Compound, Symmetry, Case, Theory, Result
TbCu4Au(1 0 0) surface, No. 216, "half a plane of Cu termination above Au and, on the other side, half a plane of Cu termination above Tb", r²SCAN, mean specific surface energy 1.57 J m⁻²; average isotropic surface stress (positive = tensile) 1.2 N/m
CrB4(0 1 1) surface, No. 71, "B termination above Cr and, on the other side, B termination above B", r²SCAN, mean specific surface energy 3.32 J m⁻²; average isotropic surface stress (positive = tensile) 1.6 N/m
Ba3Al2SnSi, Imm2, "(011) surface, ending in Ba over Si and, on the other side, ending in Ba over Ba and Sn", r²SCAN, mean specific surface energy 0.76 J m⁻²; average isotropic surface stress (positive = tensile) 0.6 N/m
La3TiBi5, P63/mcm, "(0001) surface, ending in TiBi (out of TiBi2) over La3Bi3 and, on the other side, ending in Bi (out of TiBi2) over La3Bi3", r²SCAN+rVV10, mean specific surface energy 0.97 J m⁻²; average isotropic surface stress (positive = tensile) 0.4 N/m
D022 TaNi3(0 0 1) surface, No. 139, "2 Ni termination above TaNi and, on the other side, TaNi termination above 2 Ni", r²SCAN, mean specific surface energy 2.79 J m⁻²; average isotropic surface stress (positive = tensile) 2.9 N/m
VFe4AlSi2(10-11) surface, No. 166, "Al termination above Fe and, on the other side, Fe termination above Si, Fe and V", r²SCAN, mean specific surface energy 3.38 J m⁻²; average isotropic surface stress (positive = tensile) 2.6 N/m
CrIr3(1 0 0) surface, No. 221, "CrIr termination above 2 Ir and, on the other side, 2 Ir termination above CrIr", r²SCAN, mean specific surface energy 3.24 J m⁻²; average isotropic surface stress (positive = tensile) 2.2 N/m
Cd2TeSe, P3m1, "(10-12) surface, ending in half a plane of Se over Cd", r²SCAN+rVV10, mean specific surface energy 0.58 J m⁻²; offset of occupied surface levels above the VB edge 0.51 eV; average isotropic surface stress (positive = tensile) 0.2 N/m
cubic ZrAl3(1 1 0) surface, -, "ZrAl termination above 2 Al and, on the other side, 2 Al termination above ZrAl", r²SCAN, mean specific surface energy 1.58 J m⁻²; average isotropic surface stress (positive = tensile) 1.8 N/m
SrPd2GaAl(0 0 1) surface, No. 129, "half a plane of Sr termination above Pd and, on the other side, half a plane of Sr termination above Al", r²SCAN, mean specific surface energy 1.12 J m⁻²; average isotropic surface stress (positive = tensile) 0.8 N/m
LaCo3Ga2(0001) surface, No. 191, "LaCo9 termination above La2Ga6 and, on the other side, La2Ga6 termination above LaCo9", r²SCAN, mean specific surface energy 1.56 J m⁻²; average isotropic surface stress (positive = tensile) 2.2 N/m
Ag2AsPSe4(0 1 1) surface, No. 1, "Se termination above Se and As and, on the other side, Ag termination above Se", r²SCAN+rVV10, mean specific surface energy 0.38 J m⁻²; average isotropic surface stress (positive = tensile) 0.2 N/m
CaCu5-type SrPt5(10-10) surface, -, "Pt termination above 2 Pt and, on the other side, SrPt termination above Pt", r²SCAN, mean specific surface energy 1.56 J m⁻²; average isotropic surface stress (positive = tensile) 1.2 N/m
Zn4P6N12Te(2 1 1) surface, No. 217, "half a plane of N termination above N and, on the other side, half a plane of N termination above 2 P", r²SCAN, mean specific surface energy 2.02 J m⁻²; average isotropic surface stress (positive = tensile) 0.1 N/m
Gd2CCl, R-3m, "(0001) surface, ending in Gd over C and, on the other side, ending in Cl over Gd", r²SCAN, mean specific surface energy 0.52 J m⁻²; average isotropic surface stress (positive = tensile) 0.1 N/m
HoPdGa(1 0 0) surface, No. 62, "half a plane of Ho termination above Ho and, on the other side, half a plane of Ho termination above Ga", r²SCAN, mean specific surface energy 1.43 J m⁻²; average isotropic surface stress (positive = tensile) 0.6 N/m
CaSn3, Pm-3m, "(100) surface, ending in CaSn over 2 Sn and, on the other side, ending in 2 Sn over CaSn", r²SCAN, mean specific surface energy 0.54 J m⁻²; average isotropic surface stress (positive = tensile) 1.0 N/m
Cu5Si(10-10) surface, No. 189, "CuSi termination above 2 Cu and, on the other side, 2 Cu termination above 2 Cu", r²SCAN, mean specific surface energy 1.58 J m⁻²; average isotropic surface stress (positive = tensile) 1.7 N/m
Ru2MnAl, Fm-3m, "(111) surface, ending in Mn over Ru and, on the other side, ending in Ru over Al", r²SCAN, mean specific surface energy 3.03 J m⁻²; average isotropic surface stress (positive = tensile) 1.0 N/m
Mg7Sn(1 0 1) surface, No. 139, "Mg termination above Mg, Mg, Mg, Mg, Mg and Sn and, on the other side, Mg termination above Sn", r²SCAN, mean specific surface energy 0.79 J m⁻²; average isotropic surface stress (positive = tensile) 1.0 N/m
BaMgNiF6, P-31c, "(10-11) surface, ending in F over Ba and, on the other side, ending in F over Ni and F", r²SCAN+U, mean specific surface energy 0.66 J m⁻²; offset of occupied surface levels above the VB edge 0.14 eV; depth of empty surface states below the conduction band minimum 1.36 eV; average isotropic surface stress (positive = tensile) 0.2 N/m
Ca2Fe7O11(1 1 0) surface, No. 12, "O (out of FeO2) termination above Fe and, on the other side, O termination above FeO (out of FeO2) and O", r²SCAN, mean specific surface energy 1.21 J m⁻²; average isotropic surface stress (positive = tensile) 1.2 N/m
BaYCoMnO5(0 0 1) surface, No. 6, "Mn termination above 2 O and, on the other side, O termination above Ba", r²SCAN, mean specific surface energy 0.93 J m⁻²; average isotropic surface stress (positive = tensile) 1.6 N/m
Hf6Co16Si7, Fm-3m, "(110) surface, ending in half a plane of Co over 2 Hf and, on the other side, ending in half a plane of Co over Hf2Co8Si3", r²SCAN, mean specific surface energy 2.53 J m⁻²; average isotropic surface stress (positive = tensile) 1.6 N/m